Computed values

Zr2Pd5Pt5 (C2/m, monoclinic) was studied in DFT-r2SCAN, where its L* (CIELAB colour) equals 81, its a* equals 0.00, its CIELAB b* equals 1 and its CIELAB chroma C* equals 1.
PtAu2Zn8 (C2/m, monoclinic) was studied in DFT-r2SCAN, where its L* (CIELAB colour) equals 86, its a* equals 3, its CIELAB b* equals 5 and its CIELAB chroma C* equals 6.
MgZr3N (Pmmm, orthorhombic) was studied in DFT-r2SCAN, where its L* (CIELAB colour) equals 79, its a* equals 1, its CIELAB b* equals 4 and its CIELAB chroma C* equals 4.
TaGa2Al (I4/mmm, tetragonal) was studied in DFT-r2SCAN, where its L* (CIELAB colour) equals 76, its a* equals 4, its CIELAB b* equals -6 and its CIELAB chroma C* equals 7.
Nb3W4Mo4 (C2/m, monoclinic) was studied in DFT-r2SCAN, where its L* (CIELAB colour) equals 80, its a* equals 2, its CIELAB b* equals -1 and its CIELAB chroma C* equals 2.
BaScGe (P4/nmm, tetragonal) was studied in DFT-r2SCAN, where its L* (CIELAB colour) equals 72, its a* equals -1, its CIELAB b* equals 0.00 and its CIELAB chroma C* equals 1.
Pd6Au2BP (R-3, rhombohedral) was studied in DFT-r2SCAN, where its L* (CIELAB colour) equals 78, its a* equals -1, its CIELAB b* equals 2 and its CIELAB chroma C* equals 2.
Within DFT-r2SCAN, CaPtP (P-6m2, hexagonal) is found to have a L* (CIELAB colour) of 79, an a* of -1, a CIELAB b* of 12 and a CIELAB chroma C* of 12.
Y2MgCu3 (P-3m1) was studied in DFT-r2SCAN, where its L* (CIELAB colour) equals 76, its a* equals 1, its CIELAB b* equals 19 and its CIELAB chroma C* equals 19.
Within r2SCAN+rVV10, BaAu2BiSb (P21/m, monoclinic) is found to have a L* (CIELAB colour) of 75, an a* of 3, a CIELAB b* of -2 and a CIELAB chroma C* of 4.
W2Ru5AlB2 (P4/mbm) was studied in DFT-r2SCAN, where its L* (CIELAB colour) equals 79, its a* equals 0.00, its CIELAB b* equals 2 and its CIELAB chroma C* equals 2.
Within DFT-r2SCAN, ZrCuSiP (P4/nmm, tetragonal) is found to have a L* (CIELAB colour) of 75, an a* of -1, a CIELAB b* of 3 and a CIELAB chroma C* of 4.
Within DFT-r2SCAN, Ca2Pt4ZnAl3 (P-4m2, tetragonal) is found to have a L* (CIELAB colour) of 85, an a* of -1, a CIELAB b* of 7 and a CIELAB chroma C* of 8.
Within DFT-r2SCAN, Ni9Sn2S2 (I-4m2, tetragonal) is found to have a L* (CIELAB colour) of 83, an a* of 2, a CIELAB b* of 11 and a CIELAB chroma C* of 11.
Ru2HfIn (P4/mmm) was studied in DFT-r2SCAN, where its L* (CIELAB colour) equals 75, its a* equals -3, its CIELAB b* equals 2 and its CIELAB chroma C* equals 4.
Within DFT-r2SCAN, HfRh5Ga4 (P4/mmm) is found to have a L* (CIELAB colour) of 75, an a* of 0.00, a CIELAB b* of 2 and a CIELAB chroma C* of 2.
Within DFT-r2SCAN, Ti3Pt3Al2 (P63/mcm, hexagonal) is found to have a L* (CIELAB colour) of 79, an a* of 0.00, a CIELAB b* of 1 and a CIELAB chroma C* of 1.
Within DFT-r2SCAN, Y2Nb3Si4 (P21/c, monoclinic) is found to have a L* (CIELAB colour) of 74, an a* of 1, a CIELAB b* of 0.00 and a CIELAB chroma C* of 1.
Ca3Au2In (P4/mmm, tetragonal) was studied in DFT-r2SCAN, where its L* (CIELAB colour) equals 77, its a* equals 6, its CIELAB b* equals 8 and its CIELAB chroma C* equals 10.
NiPt2Sn4 (C2/m) was studied in DFT-r2SCAN, where its L* (CIELAB colour) equals 82, its a* equals 2, its CIELAB b* equals 2 and its CIELAB chroma C* equals 3.
Within DFT-r2SCAN, Ta4C2PS (P-6m2, hexagonal) is found to have a L* (CIELAB colour) of 77, an a* of 3, a CIELAB b* of 7 and a CIELAB chroma C* of 8.
Within DFT-r2SCAN, ZrMo2Al4 (I4/mmm) is found to have a L* (CIELAB colour) of 75, an a* of 1, a CIELAB b* of 6 and a CIELAB chroma C* of 6.
ScGa5 (Cmmm, orthorhombic) was studied in DFT-r2SCAN, where its L* (CIELAB colour) equals 90, its a* equals 0.00, its CIELAB b* equals 1 and its CIELAB chroma C* equals 1.
Within DFT-r2SCAN, ScZrAu (Pnma, orthorhombic) is found to have a L* (CIELAB colour) of 75, an a* of 1, a CIELAB b* of 0.00 and a CIELAB chroma C* of 1.
Within DFT-r2SCAN, HfZr2Ir2CuAl3 (Amm2) is found to have a L* (CIELAB colour) of 79, an a* of 1, a CIELAB b* of 1 and a CIELAB chroma C* of 1.
Within DFT-r2SCAN, CuZnGaF6 (P-31c, trigonal) is found to have a L* (CIELAB colour) of 28, an a* of 1, a CIELAB b* of 1 and a CIELAB chroma C* of 2.
ScTaNb4 (P-1, triclinic) was studied in DFT-r2SCAN, where its L* (CIELAB colour) equals 81, its a* equals 4, its CIELAB b* equals 6 and its CIELAB chroma C* equals 7.
PtAg (P-6m2, hexagonal) was studied in DFT-r2SCAN, where its L* (CIELAB colour) equals 81, its a* equals 2, its CIELAB b* equals 7 and its CIELAB chroma C* equals 7.
Within DFT-r2SCAN, Mo2As3 (C2/m, monoclinic) is found to have a L* (CIELAB colour) of 73, an a* of 0.00, a CIELAB b* of -2 and a CIELAB chroma C* of 2.
Within DFT-r2SCAN, YFeGe (I4/mmm, tetragonal) is found to have a L* (CIELAB colour) of 71, an a* of -1, a CIELAB b* of 3 and a CIELAB chroma C* of 3.
LaPt5Ga2 (Immm, orthorhombic) was studied in DFT-r2SCAN, where its L* (CIELAB colour) equals 81, its a* equals -1, its CIELAB b* equals 1 and its CIELAB chroma C* equals 1.
Within DFT-r2SCAN, Ag4AuBi (Pmma, orthorhombic) is found to have a L* (CIELAB colour) of 87, an a* of 0.00, a CIELAB b* of 1 and a CIELAB chroma C* of 1.